Calculated properties

Calculations on the (110) face of orthorhombic ZnGaO(BO3) (space group Pnma) with r2SCAN yield a surface energy σ of 0.93 J m⁻².

Calculations on KMgZrF7 (space group Cmcm) with HSE06 yield a calculated band gap Eg of 8.38 eV.

Calculations on K2Ni2Si2O7 (space group P-31m) with r²SCAN+U yield a bulk modulus K of 139 GPa.

Calculations on rhombohedral Li5Zn2N3 (space group R3m) with r2SCAN yield a lowest formation energy of an AB + BA antisite defect pair of -0.12 eV.

With r²SCANh, we obtain for rhombohedral GdCd7Zn8AsTe7Se8 (space group R3m) an atomic volume of 28.7 Å^3/atom.

With r2SCAN, we obtain for hexagonal Nb6In3C4 (space group P-6m2) an atomic volume of 15.1 Å^3/atom.

Calculations on orthorhombic GaAl4As5 (space group Cmc21) with r²SCAN+rVV10 yield a G-modulus of 45 GPa and a modulus of elasticity of 112 GPa.

With PBEsol, we obtain for the (10-12) surface of Y5Ge3C (space group P63/mcm) a work function of 3.38 eV.